Calculated properties

With WC, we obtain for cubic CdF₂ (at 6 GPa) a mean electron mass of 0.37 m_e. Experiment gives CdF2 (Fm-3m) at ambient pressure an electron mass of 0.4 m_e.
Calculations on ScInN2 (R3m) with DFT (r2SCAN) yield a mean electron mass of 0.22 m_e.
With PBE+D3(BJ), we obtain for antifluorite K₂Se a mean electron mass of 0.32 m_e.
Calculations on c-BAs (+1.5% biaxial strain in the (001) plane) with PBE+D4 yield a mean electron mass of 0.30 m_e.
With DFT (PBEsol), we obtain for NaSbF₆ (No. 225) (at 3 GPa) a mean electron mass of 0.87 m_e.
Calculations on delafossite YCuO2 (R-3m) with DFT (PBE) (remark: doubtful) yield a mean electron mass of 0.73 m_e.
Calculations on Au₃CsSe₂ (No. 164) with DFT (r2SCAN) yield a mean electron mass of 0.36 m_e.
With DFT (PBE), we obtain for GaY₂ScN₄ (No. 166) a mean electron mass of 0.31 m_e.
Calculations on AlBP₂ (No. 156) (-0.5% biaxial strain in the (11-20) plane) with DFT (PBEsol) (remark: doubtful: the gap is so narrow that the bands may be inverted) yield a mean electron mass of 0.28 m_e.
With TPSS, we obtain for rutile SnO₂ a mean electron mass of 0.18 m_e. In experiments on it, the electron mass is 0.24 m_e (rutile).
With DFT (PBEsol), we obtain for Al₂InN₃ (No. 119) (-4.5% biaxial strain in the (001) plane, other dimensions held) a mean electron mass of 0.25 m_e.
With DFT-LDA, we obtain for TiPbO₃ (No. 99) (at 4 GPa) (remark: doubtful) a mean electron mass of 0.69 m_e.
With GFN1-xTB (tight binding), we obtain for wurtzite BP (No. 186) (at 2 GPa) (remark: doubtful) a mean electron mass of 0.55 m_e. Experiment gives BP (zincblende, F-43m) at ambient pressure an electron mass of 0.67 m_e (300 K).
With DFT (r2SCAN), we obtain for AuK₃O (No. 221) a mean electron mass of 0.38 m_e.
Calculations on half-Heusler SnNiTi (No. 216) (at 2.5 GPa) with MS2 yield a mean electron mass of 0.68 m_e. As measured, SnNiTi (half-Heusler, F-43m) has an electron mass of 1.9 m_e (polycrystal, 1.3e+19 carriers per cm³, 298 K, density-of-states, derived from Seebeck coefficient and carrier density, minor Ti6Sn5 and Sn phases, Seebeck and Hall).
Calculations on Al₂PAs (No. 156) (-1.2% biaxial strain in the (11-20) plane) with DFT (PBEsol) yield a mean electron mass of 0.32 m_e.
With MS2, we obtain for ZnMgTe₂ (No. 115) a mean electron mass of 0.16 m_e.
Calculations on rock-salt NaI with WC yield a mean electron mass of 0.26 m_e.
Calculations on Al₂AsSb (No. 115) with DFT (r2SCAN) yield a mean electron mass of 0.19 m_e.